{"formula": "Sn₂CGe", "sg": "R3m, no. 160", "xc": "WC", "remark": "doubtful", "Fermi velocity averaged over the Fermi surface [10⁵ m/s]": 4.661}
{"formula": "LaAlO3", "sg": "I4/mcm", "case": "(100) surface, 5.4 Å film", "xc": "HSE06@PBE", "ionisation energy [eV]": 6.83}
{"formula": "In₃P₂Sb", "sg": "P3m1, no. 156", "case": "(112̄0)-oriented surface, 8.6 Å slab", "xc": "DFT-HSE06", "ionisation energy [eV]": 5.31}
{"formula": "TaHf5CN5", "sg": "P3m1", "xc": "DFT-r2SCAN", "a-axis lattice constant [Å]": 3.209, "unit-cell edge length c [Å]": 15.57}
{"formula": "RuIr", "sg": "R-3m", "xc": "PET-OMAD-S (machine-learned potential)", "average volume per atom [Å³/atom]": 13.7}
{"formula": "TaMoSe4", "sg": "Cm", "case": "sheet, 1 layer", "xc": "optB88-vdW", "work function Φ [eV]": 5.63}
{"formula": "GaInNAs", "sg": "R3m, no. 160", "xc": "DFT-r2SCAN", "remark": "doubtful", "D(E) averaged from about 0.4 eV below to about 0.4 eV above EF [states/eV per atom]": 0.071}
{"formula": "Cd2SeTe", "sg": "P3m1", "xc": "DFT-PBEsol", "a-axis lattice constant [Å]": 4.452, "unit-cell edge length c [Å]": 7.283, "calculated density [g/cm3]": 5.729, "mean nearest-neighbor separation [Å]": 2.684, "mean bond length at the Se site for 4-fold coordination [Å]": 2.672}
{"formula": "SnGeSi₅C₅", "sg": "Cm, no. 8", "xc": "DFT-PBEsol", "average volume per atom [Å³/atom]": 16.8}
{"formula": "GaIn₃SbP₃", "sg": "R3m, no. 160", "xc": "PET-MAD-S 1.6 (machine-learned potential)", "modulus of rigidity (Hill average) [GPa]": 30.50, "Hill Young's modulus EH [GPa]": 78.37, "maximum zone-centre vibrational frequency of the computational cell [cm-1]": 308.6, "energy of mixing ΔE_mix (reference states: In₃GaP₄ and In₃GaSb₄, both in space group P4̄3m) [meV/atom]": 50.23, "ν_VRH": 0.285, "estimated Vickers hardness (empirical correlation) [GPa]": 4.606}
{"formula": "zinc-blende titanium carbide", "sg": "F4̄3m, no. 216", "case": "point defect Cᵢ (q = 0), periodic cell with 54 atoms", "xc": "DFT-PBEsol", "largest displacement of a host atom [Å]": 0.566}
{"formula": "ZnCd₂MgTe₂Se₂", "sg": "P1, no. 1", "xc": "PBEsol+U", "theoretical energy gap [eV]": 1.12}
{"formula": "Al₅GaN₆", "sg": "Cm, no. 8", "case": "point defect Sn_Al (site 5 of 5), x_Sn = 20%", "xc": "DFT (LDA)", "a-axis lattice constant [Å]": 11.69, "unit cell dimension b [Å]": 3.139, "unit-cell edge length c [Å]": 7.665, "average distance from the impurity site to the 4 nearest atoms [Å]": 2.138, "relative change in volume per atom [%]": 8.306}
{"formula": "ordered Mg₀.₂₅Zn₀.₇₅O", "sg": "P4̄m2, no. 115", "case": "point defect N_O (next to 4 Zn), 1/16 substitution", "xc": "DFT-PBEsol", "a-axis lattice constant [Å]": 3.210, "unit-cell edge length c [Å]": 9.144, "average distance from the impurity site to the 4 nearest atoms [Å]": 1.931, "relative change in volume per atom [%]": -0.107}
{"formula": "beta-silver telluride", "xc": "DFT-PBEsol", "smallest interatomic separation [Å]": 2.816}
{"formula": "iron (Fe)", "sg": "I4/mmm, no. 139", "case": "point defect Pt_Fe, 1/32 substitution", "xc": "DFT-PBE", "substitution energy [eV]": 0.01}
{"formula": "manganese sulfide (MnS)", "sg": "Fm3̄m, no. 225", "case": "(110)-oriented surface, 6.8 Å slab", "xc": "DFT (LDA)", "work function Φ [eV]": 4.60}
{"formula": "Cu₂Pt", "sg": "Immm, no. 71", "case": "(110)-oriented surface, 10.9 Å slab", "xc": "DFT-PBE", "mean nearest-neighbor separation [Å]": 2.638, "film thickness (nucleus to nucleus) [Å]": 8.753, "smallest interatomic separation [Å]": 2.633}
{"formula": "AlGaAs2", "sg": "P4/mmm", "xc": "DFT-PBE", "bulk modulus [GPa]": 77}
{"formula": "antimony trisulfide (Sb₂S₃)", "case": "point defect I_S (6-fold site) in a sheet, 16.7% I-doped, at an in-plane biaxial strain of -0.5%", "xc": "DFT-PBEsol", "remark": "doubtful", "net spin magnetisation per cell [μ_B]": 0.214, "largest local spin magnetic moment μ_spin [μ_B]": 0.049}
{"formula": "Sn₄Au", "case": "(001) slab, thickness ~10 Å, Sb replacing the outermost Sn atoms", "xc": "rev-vdW-DF2", "theoretical energy gap [eV]": 0.00}
{"formula": "Al₄HgNi", "sg": "R3̄m, no. 166", "case": "(112̄0)-oriented surface, 6.2 Å slab", "xc": "MACE-MPA-0 (machine-learned potential)", "surface energy per unit area [J/m^2]": 1.00}
{"formula": "In₂CS", "sg": "P3m1, no. 156", "case": "(112̄0)-oriented surface, 5.7 Å slab", "xc": "PET-MAD-S 1.6+D3(BJ) (machine-learned potential)", "surface energy per unit area [J/m^2]": 1.07}
{"formula": "Zr₅HfN₆", "sg": "P1̄, no. 2", "case": "point defect Sc_Zr (site 2 of 3), 1/10 substitution", "xc": "DFT-PBEsol", "D(E) averaged from about 0.4 eV below to about 0.4 eV above EF [states/eV per atom]": 0.302}
{"formula": "CuPt-ordered In₀.₅Ga₀.₅P", "sg": "R3m, no. 160", "case": "point defect Si_P (next to 3 Ga and 1 In), +1.5% equibiaxial strain in (0001) ∥ cubic {111}, replacing 1 in every 14", "xc": "DFT-PBEsol", "remark": "doubtful: it includes the strain energy of another functional's geometry", "substitution energy [eV]": 1.56}
{"formula": "niobium diselenide (NbSe₂)", "sg": "P6₃/mmc, no. 194", "xc": "SCAN", "remark": "doubtful: it includes the strain energy of another functional's geometry", "enthalpy of formation [eV/atom]": -0.91}
{"formula": "TiVO4", "sg": "Cmmm", "case": "(010) surface, 6.6 Å film", "xc": "DFT-PBE", "conduction band minimum below the vacuum level [eV]": 5.23}
{"formula": "SnMgO₂", "sg": "Pm, no. 6", "case": "point defect V_Mg (q = 0) (site 1 of 3), 24-atom supercell, referenced to the pure elements", "xc": "r2SCAN+D3(BJ)", "formation enthalpy [eV]": 5.40}
{"formula": "tetragonal rutile vanadium dioxide", "xc": "DFT (LDA)", "D(E) averaged from about 0.2 eV below to about 0.2 eV above EF [states/eV per atom]": 0.666, "spin polarization P close to the Fermi level [%]": 46.54, "largest local spin magnetic moment μ_spin [μ_B]": 0.845}
{"formula": "FePtPdNi", "sg": "Pmmm", "xc": "PET-OMat-S (machine-learned potential)", "bulk modulus [GPa]": 141}
{"formula": "W₂S₂SeTe", "sg": "P3m1, no. 156", "case": "point defect V_W (q = 0) (next to 3 S and 3 Se), periodic cell with 24 atoms", "xc": "r2SCAN+D3(BJ)", "remark": "doubtful", "net spin magnetisation per cell [μ_B]": 0.435, "largest local spin magnetic moment μ_spin [μ_B]": 0.069}
{"formula": "AlGa₂ScN₄", "sg": "P4̄2m, no. 111", "xc": "DFT-PBE", "a-axis lattice constant [Å]": 4.622, "unit-cell edge length c [Å]": 4.557}